| crystal | case | functional | remark | electronic energy of the singlet relative to the triplet [eV] |
|---|---|---|---|---|
| gaseous Ti(NH2)2 | name: diamidotitanium | r2SCAN-D4//ωB97X-D3(BJ) | the singlet is spin-contaminated, so the true gap is probably about twice this | 0.38 |
| gaseous Ru(O)H2 | name: dihydridooxoruthenium | B2GP-PLYP-D3(BJ)//ωB97X-D3(BJ) | the singlet is spin-contaminated, so the true gap is probably about twice this | 0.25 |
| gaseous TaI2⁺ | triplet, cation of: tantalum diiodide | B2GP-PLYP-D3(BJ)//ωB97X-D3(BJ) | the singlet is spin-contaminated, so the true gap is probably about twice this | 0.19 |
| gaseous RuHCl2⁺ | triplet, cation of: dichlorohydridoruthenium | r2SCAN-D4//ωB97X-D3(BJ) | the singlet is spin-contaminated, so the true gap is probably about twice this | 0.30 |
| gaseous RuHF2⁺ | triplet, cation of: difluorohydridoruthenium | PBE0-D3(BJ)//ωB97X-D3(BJ) | the singlet is spin-contaminated, so the true gap is probably about twice this | 0.33 |
| gaseous NiBr⁻ | triplet, anion of: nickel monobromide | B2GP-PLYP-D3(BJ)//ωB97X-D3(BJ) | the singlet is spin-contaminated, so the true gap is probably about twice this; a ground state's spin is unsure; an electronic state is unsure | -0.55 |
| gaseous TaCl2Br | name: bromodichlorotantalum | B2GP-PLYP-D3(BJ)//ωB97X-D3(BJ) | the singlet is spin-contaminated, so the true gap may differ much; a ground state's spin is unsure | 0.00 |
| gaseous V(OiPr)3 | name: triisopropoxovanadium | ωB97M-V//ωB97X-D3(BJ) | the singlet is spin-contaminated, so the true gap may differ much | 0.25 |
| gaseous WBr5⁻ | triplet, anion of: tungsten pentabromide | B2GP-PLYP-D3(BJ)//ωB97X-D3(BJ) | the singlet is spin-contaminated, so the true gap is probably about twice this | 0.33 |
| gaseous MoOS | name: oxosulfidomolybdenum | ωB97M-V//ωB97X-D3(BJ) | the singlet is spin-contaminated, so the true gap is probably about twice this | 0.24 |
| gaseous TiF(NH2) | name: amidofluorotitanium | PBE0-D3(BJ)//ωB97X-D3(BJ) | the singlet is spin-contaminated, so the true gap is probably about twice this | 0.42 |
| gaseous Rh(N2)⁺ | triplet, cation of: (dinitrogen)rhodium | ωB97M-V//ωB97X-D3(BJ) | the singlet is spin-contaminated, so the true gap is probably about twice this | 0.36 |
| gaseous IrH2F2⁺ | triplet, rearranged, cation of: difluorodihydridoiridium | r2SCAN-D4//ωB97X-D3(BJ) | the singlet is spin-contaminated, so the true gap is probably about twice this | 0.20 |
| gaseous MoCl3(OEt) | name: trichloro(ethoxo)molybdenum | B2GP-PLYP-D3(BJ)//ωB97X-D3(BJ) | the singlet is spin-contaminated, so the true gap is probably about twice this | 0.35 |
| gaseous Ir(acac)2⁺ | triplet, cation of: bis(acetylacetonato)iridium | PBE0-D3(BJ)//ωB97X-D3(BJ) | the singlet is spin-contaminated, so the true gap is probably about twice this; an electronic state is unsure | 0.17 |
| gaseous CrOBr2 | name: dibromooxochromium | ωB97M-V//ωB97X-D3(BJ) | the singlet is spin-contaminated, so the true gap is probably about twice this | 0.45 |
| gaseous Rh(EtCp)2⁻ | triplet, anion of: bis(ethylcyclopentadienyl)rhodium | ωB97M-V//ωB97X-D3(BJ) | a ground state's spin is unsure | 0.17 |
| gaseous MoH2F3⁻ | triplet, anion of: trifluorodihydridomolybdenum | B2GP-PLYP-D3(BJ)//ωB97X-D3(BJ) | the singlet is spin-contaminated, so the true gap may differ much | 0.22 |
| gaseous TiEt⁻ | triplet, anion of: ethyltitanium | ωB97M-V//ωB97X-D3(BJ) | the singlet is spin-contaminated, so the true gap is probably about twice this | 0.42 |
| gaseous RhMeF⁻ | triplet, anion of: fluoro(methyl)rhodium | PBE0-D3(BJ)//ωB97X-D3(BJ) | the singlet is spin-contaminated, so the true gap is probably about twice this | 0.37 |
| gaseous Hf(NH3) | name: amminehafnium | ωB97M-V//ωB97X-D3(BJ) | the singlet is spin-contaminated, so the true gap is probably about twice this | 0.28 |
| gaseous Bi(NMe2) | name: (dimethylamido)bismuth | B2GP-PLYP-D3(BJ)//ωB97X-D3(BJ) | the singlet is spin-contaminated, so the true gap may differ much; a ground state's spin is unsure | 0.17 |
| gaseous WCl5(PMe3)⁻ | triplet, anion of: pentachloro(trimethylphosphine)tungsten | ωB97M-V//ωB97X-D3(BJ) | the singlet is spin-contaminated, so the true gap is probably about twice this | 0.32 |
| gaseous PdOBr⁺ | triplet, cation of: bromooxopalladium | B2GP-PLYP-D3(BJ)//ωB97X-D3(BJ) | the singlet is spin-contaminated, so the true gap may differ much; a ground state's spin is unsure | 0.33 |